DFT results

aqueous etching reaction in which HF acts with H3PO4 to split the Si–N bond of Si(NHSiH3)(OH)2-NHSiH3 (a model cluster for Si3N4), extra explicit H2O: 3, etchant: 1 mol/L, preassociated, mechanism: associative / ωB97M-V/C-PCM//B3LYP-D4 (remark: this method missed its lab check) / Gibbs free energy of the reactant complex relative to the separated reactants at 25 °C 20.7 kJ mol⁻¹ / relative Gibbs energy of TS1 (Si-F bond forming and H transfer, 25 °C, separated reactants taken as zero) 38.9 kJ mol⁻¹ / free energy of the adduct intermediate relative to the isolated reactants at 25 °C 6.0 kJ mol⁻¹ / ΔG(isolated reactants → transition state 2) for cleavage of the Si–N bond at 25 °C 7.2 kJ mol⁻¹ / product-complex free energy at 25 °C, referenced to the free reactants -47.9 kJ mol⁻¹